Computed values

indium aluminum nitride InAl<sub>2</sub>N<sub>3</sub> in No. 8, +2.4% isotropic strain within the (010) plane / MACE-MPA-0 (machine-learned potential) / energy relative to the unstrained cell: 14.49 meV/atom / mean in-plane stress, positive in tension: 7.855 GPa
CuGaSeTe in I212121, +3% biaxial strain in the (001) plane, other dimensions held / PET-MAD-S 1.6 (machine-learned potential) / energy relative to the unstrained cell: 15.93 meV/atom / mean in-plane stress, positive in tension: 3.264 GPa
ordered Sc<sub>0.8</sub>In<sub>0.2</sub>N in No. 12, uniaxially strained by +0.8% along [001] / PET-OMat-S+D3(BJ) (machine-learned potential) / energy relative to the unstrained cell: 0.811 meV/atom / uniaxial stress, positive in tension: 2.781 GPa
Mo<sub>2</sub>Cr<sub>2</sub>CN<sub>3</sub> in No. 156, (10-10)-plane biaxial strain: +1.5%, cell clamped out of plane / PET-OMat-S (machine-learned potential) / energy relative to the unstrained cell: 10.25 meV/atom / mean in-plane stress, positive in tension: 11.19 GPa
Ac-Zn-Sn compound Ac<sub>2</sub>ZnSn in No. 225, +0.5% isotropic strain within the (001) plane / MACE-MPA-0 (machine-learned potential) / energy relative to the unstrained cell: 0.183 meV/atom / mean in-plane stress, positive in tension: 0.181 GPa
titanium tin sulfide TiSn<sub>2</sub>S<sub>6</sub>, free-standing 2D crystal, under an in-plane biaxial strain of -0.75% / PET-OMat-S (machine-learned potential) / energy relative to the unstrained cell: 1.105 meV/atom / mean in-plane stress, positive in tension: -0.631 N/m
yttrium aluminum oxide YAlO<sub>3</sub> in No. 155, +1% isotropic strain within the (0001) plane / DFT (r2SCAN) / energy relative to the unstrained cell: 2.397 meV/atom / mean in-plane stress, positive in tension: 3.594 GPa
CoAsP in No. 4, (001)-plane biaxial strain: -3.6%, cell clamped out of plane / DFT (PBE) / energy relative to the unstrained cell: 49.62 meV/atom